Calculated properties

Calculations on Ag on Cd's site next to interstitial H in zinc-blende CdTe (F-43m) (charge 0) with DFT-r2SCAN (remark: such values missed their lab check, which had only other elements) yield an initial-state Te 3d binding-energy shift from the perfect crystal (one atom 2.7 Å from the defect's centre) of 0.66 eV, an initial-state Te 3d binding-energy shift from the perfect crystal (mean over 3 atoms 3.0 Å from the defect's centre) of -0.15 eV, an initial-state Cd 3d binding-energy shift from the perfect crystal (mean over 3 atoms 4.4 Å from the defect's centre) of 0.14 eV, an initial-state Cd 3d binding-energy shift from the perfect crystal (mean over 4 atoms 4.7 Å from the defect's centre) of -0.05 eV and an initial-state Cd 3d binding-energy shift from the perfect crystal (mean over 3 atoms 5.0 Å from the defect's centre) of -0.08 eV.